Calculated properties

crystal & system & functional & remark & net Rh GPC at 200 °C [atoms/nm²] & net Rh GPC at 300 °C [atoms/nm²] \\
\hline
Rh thermal ALD on Rh(111) (precursor: Rh(C5H4Et)(CO)2, reactant: (CH$_3$)$_3$CNH$_2$) & doses: 10 Pa for 2 s then 100 Pa for 10 s, with 5 s purges & a mean-field microkinetic model on rev-vdW-DF2 (worse than guessing on published processes) & this model missed its lab check; the model has no sink for the precursor's carbon, so any that stays limits growth; no growth of Rh, with solid C favoured; that may be false, as this functional puts deposition too far uphill & 0.0052 & 0.017 \\